Computed values

Formula & Symmetry & measured & Functional & Result \\
\hline
BaIrP & P2$_{1}$3, no. 198 & - & r²SCAN+rVV10 & density 8.81 g/cm³; energy above competing phases -132 meV/atom; cohesive energy 5.52 eV/atom; states at Fermi level 0.28 per eV per atom \\
Mg$_{7}$CrSn$_{4}$N$_{12}$ & Pmn2$_{1}$, no. 31 & - & r2SCAN meta-GGA & density 4.52 g/cm³; energy above competing phases 15 meV/atom; cohesive energy 4.19 eV/atom \\
Mn3Sb & I4/mmm & - & r2SCAN meta-GGA & density 7.41 g/cm³; energy above competing phases 57 meV/atom; cohesive energy 3.13 eV/atom; states at Fermi level 0.46 per eV per atom \\
Ra$_{2}$Pt$_{2}$Ag & Immm, no. 71 & - & r2SCAN meta-GGA & density 11.32 g/cm³; cohesive energy 3.98 eV/atom; states at Fermi level 0.305 per eV per atom \\
Rb$_{6}$CaF$_{8}$ & Fm$\bar{3}$m, no. 225 & - & r2SCAN meta-GGA & density 3.40 g/cm³; energy above competing phases 16 meV/atom; cohesive energy 4.04 eV/atom \\
Hf3C2 & P-3m1 & - & r²SCAN+D4 & density 12.56 g/cm³; energy above competing phases 49 meV/atom; states at Fermi level 0.47 per eV per atom \\
delafossite CuRhO2 & R-3m & - & DFT (PBEsol) & density 7.15 g/cm³; energy above competing phases 20 meV/atom \\
ScZrH6 & Pm-3 & - & r2SCAN meta-GGA & density 4.23 g/cm³; energy above competing phases 71 meV/atom; cohesive energy 3.43 eV/atom; states at Fermi level 0.19 per eV per atom \\
Tl$_{2}$Hg$_{2}$ZnS$_{4}$ & C2/c, no. 15 & - & r²SCAN+rVV10 & density 7.62 g/cm³; cohesive energy 2.71 eV/atom \\
TaAsSe & Immm, no. 71 & - & r²SCAN+rVV10 & density 9.91 g/cm³; energy above competing phases 115 meV/atom; cohesive energy 5.34 eV/atom; states at Fermi level 0.39 per eV per atom \\
ZnIn$_{2}$SnP$_{4}$ & I$\bar{4}$2m, no. 121 & - & r2SCAN meta-GGA & density 4.62 g/cm³; energy above competing phases 7 meV/atom; cohesive energy 3.20 eV/atom \\
Hf$_{2}$RhIr & Cmcm, no. 63 & - & DFT-LDA & density 15.86 g/cm³; energy above competing phases -20 meV/atom; states at Fermi level 0.34 per eV per atom \\
GaAl$_{4}$B$_{6}$ & R$\bar{3}$m, no. 166 & - & DFT-LDA & density 3.77 g/cm³; energy above competing phases 25 meV/atom; states at Fermi level 0.19 per eV per atom \\
Zr$_{3}$InN & Pm$\bar{3}$m, no. 221 & - & DFT (PBEsol) & density 7.49 g/cm³; energy above competing phases 64 meV/atom; states at Fermi level 0.79 per eV per atom \\
La4NiTe4 & P-43m & - & r2SCAN meta-GGA & density 6.64 g/cm³; energy above competing phases 78 meV/atom; cohesive energy 4.83 eV/atom; states at Fermi level 0.60 per eV per atom \\
Cs$_{2}$S$_{2}$O$_{5}$ & P2$_{1}$/m, no. 11 & - & r²SCAN+rVV10 & density 3.86 g/cm³; energy above competing phases 97 meV/atom; cohesive energy 4.19 eV/atom \\
KCaWReO8 & P2/c & - & r2SCAN meta-GGA & density 5.48 g/cm³; energy above competing phases 20 meV/atom; cohesive energy 5.88 eV/atom \\
ZnGa$_{12}$O$_{19}$ & R$\bar{3}$, no. 148 & - & r2SCAN meta-GGA & density 5.98 g/cm³; energy above competing phases 30 meV/atom; cohesive energy 4.84 eV/atom \\
Zr$_{4}$Mo$_{3}$Re$_{3}$Tc$_{2}$ & R$\bar{3}$m, no. 166 & - & r2SCAN meta-GGA & density 11.06 g/cm³; energy above competing phases 37 meV/atom; cohesive energy 6.47 eV/atom; states at Fermi level 0.88 per eV per atom \\
Ti$_{5}$Fe$_{16}$Al$_{4}$Si$_{3}$ & Immm, no. 71 & - & r2SCAN meta-GGA & density 6.85 g/cm³; energy above competing phases 101 meV/atom; cohesive energy 4.80 eV/atom; states at Fermi level 0.23 per eV per atom \\
NaCl-type KI & - & density 3.13 g/cm³ (B1), cohesive energy 527 kJ/mol (heats of formation) & r²SCAN+rVV10 & density 3.21 g/cm³; energy above competing phases -277 meV/atom; cohesive energy 2.88 eV/atom \\
Ti3VSi4 & Pm & - & r2SCAN meta-GGA & density 4.46 g/cm³; energy above competing phases 61 meV/atom; cohesive energy 5.37 eV/atom; states at Fermi level 0.52 per eV per atom \\
InCl$_{3}$ & C2/m, no. 12 & density 3.46 g/cm³ (298 K), cohesive energy 2.92 eV per atom (heats of formation) & r2SCAN meta-GGA & density 3.27 g/cm³; cohesive energy 2.97 eV/atom \\
Pt$_{5}$Hf$_{4}$SnS$_{20}$ & C2/m, no. 12 & - & r²SCAN+rVV10 & density 6.48 g/cm³; energy above competing phases 26 meV/atom; cohesive energy 5.05 eV/atom \\
rock-salt BaTe & Fm$\bar{3}$m, no. 225 & density 5.13 g/cm³ (298 K), cohesive energy 707 kJ/mol, or 3.66 eV per atom (heats of formation) & r²SCAN+rVV10 & density 5.10 g/cm³; cohesive energy 4.48 eV/atom \\
Ba3AlO4 & I4/mcm & - & r2SCAN meta-GGA & density 5.62 g/cm³; energy above competing phases 34 meV/atom; cohesive energy 5.49 eV/atom; states at Fermi level 0.09 per eV per atom \\
CdInPS & R3m & - & r²SCAN+rVV10 & density 4.76 g/cm³; energy above competing phases 12 meV/atom; cohesive energy 3.21 eV/atom \\
KWMo2Te3 & P21/m & - & r2SCAN meta-GGA & density 6.89 g/cm³; energy above competing phases 0 meV/atom; cohesive energy 4.37 eV/atom; states at Fermi level 0.13 per eV per atom \\
ordered Ga$_{0.5}$Al$_{0.5}$SiSe & P-3m1, trigonal & - & r²SCAN+D4 & density 3.69 g/cm³; energy above competing phases 17 meV/atom \\
Er$_{3}$Fe$_{2}$C$_{3}$ & Pnma, no. 62 & - & r2SCAN meta-GGA & density 8.98 g/cm³; energy above competing phases 93 meV/atom; states at Fermi level 0.29 per eV per atom \\
MgIn2S4 & C2/m & MgIn2S4 (spinel, Fd-3m): density 4.132 g/cm³ (X-ray density) & r²SCAN+rVV10 & density 4.20 g/cm³; cohesive energy 3.77 eV/atom \\
Pb4Hf3TiO12 & R3 & - & r2SCAN meta-GGA & density 9.65 g/cm³; cohesive energy 6.15 eV/atom \\